{"compound": "tetragonal H2PRb5", "space_group": "P4/mmm, #123", "method": "PBE+D3(BJ)", "ΔEf [eV/atom]": -0.12}
{"compound": "In2Ga2Bi3F3", "space_group": "R3", "method": "PBE", "remark": "doubtful: it includes the strain energy of another functional's geometry", "ΔEf [eV/atom]": -0.90}
{"compound": "trigonal AuCl3In2", "space_group": "P-3m1, #164", "method": "PBEsol", "ΔEf [eV/atom]": -0.44}
{"compound": "tetragonal Al5Ni", "space_group": "P4/mmm, #123", "method": "MACE-MPA-0 (machine-learned potential)", "ΔEf [eV/atom]": -0.21}
{"compound": "trigonal Au2Li", "space_group": "P-3m1, #164", "method": "optB88-vdW", "ΔEf [eV/atom]": -0.35}
{"compound": "monoclinic GePtSiV", "space_group": "Pm, #6", "method": "PBEsol", "ΔEf [eV/atom]": -0.44}
{"compound": "orthorhombic CoNiO4Rb3", "space_group": "Cmcm, #63", "method": "PBE+U", "ΔEf [eV/atom]": -1.39}
{"compound": "monoclinic MoO5Sn", "space_group": "Pm, #6", "method": "RPBE", "remark": "doubtful: it includes the strain energy of another functional's geometry", "ΔEf [eV/atom]": -1.47}
{"compound": "trigonal CNbSiSn", "space_group": "P3m1, #156", "method": "r2SCAN", "remark": "doubtful: it includes the strain energy of another functional's geometry", "ΔEf [eV/atom]": 0.52}
{"compound": "MoRe2S5Se", "system": "freestanding sheet", "method": "PBEsol", "remark": "doubtful: it includes the strain energy of another functional's geometry", "ΔEf [eV/atom]": -0.55}
{"compound": "hexagonal S6SnY2Zn", "space_group": "P-6m2, #187", "method": "PW91", "remark": "doubtful: it includes the strain energy of another functional's geometry", "ΔEf [eV/atom]": -1.13}
{"compound": "hexagonal BCoFe3La", "space_group": "P6/mmm, #191", "method": "PBE", "ΔEf [eV/atom]": -0.12}
{"compound": "orthorhombic Ge3HfO8", "space_group": "Immm, #71", "method": "PBE", "ΔEf [eV/atom]": -2.03}
{"compound": "triclinic Ge2PbSeTe2", "space_group": "P1, #1", "method": "LDA", "remark": "doubtful: it includes the strain energy of another functional's geometry", "ΔEf [eV/atom]": -0.20}
{"compound": "triclinic ordered InSb0.5As0.5", "space_group": "P1, #1", "method": "PBE+D4", "ΔEf [eV/atom]": -0.11}
{"compound": "orthorhombic C2MnW", "space_group": "Amm2, #38", "method": "PET-OMat-S (machine-learned potential)", "ΔEf [eV/atom]": 0.66}
{"compound": "tetragonal H8InLi3N4", "space_group": "I-4, #82", "method": "vdW-DF-C09", "remark": "doubtful: it includes the strain energy of another functional's geometry", "ΔEf [eV/atom]": -0.48}
{"compound": "Cd4SSeTe2", "space_group": "P3m1", "method": "MACE-MPA-0 (machine-learned potential)", "ΔEf [eV/atom]": -0.54}
{"compound": "trigonal Al5InSb6", "space_group": "P3m1, #156", "method": "PBEsol", "ΔEf [eV/atom]": -0.09}
{"compound": "ZrSiC2", "space_group": "P3m1", "method": "AM05", "remark": "doubtful: it includes the strain energy of another functional's geometry", "ΔEf [eV/atom]": -0.03}
{"compound": "rhombohedral InN2Y", "space_group": "R-3m, #166", "method": "PET-MAD-S 1.6 (machine-learned potential)", "ΔEf [eV/atom]": -1.00}
{"compound": "tetragonal CuRuTi2", "space_group": "P4/mmm, #123", "method": "PET-OMat-S (machine-learned potential)", "ΔEf [eV/atom]": -0.40}
{"compound": "trigonal C2SiTa2Zr", "space_group": "P-3m1, #164", "method": "MACE-MPA-0 (machine-learned potential)", "ΔEf [eV/atom]": -0.58}
{"compound": "Sr2ScBiO6", "space_group": "P4/mmm", "method": "WC", "remark": "doubtful: it includes the strain energy of another functional's geometry", "ΔEf [eV/atom]": -2.52}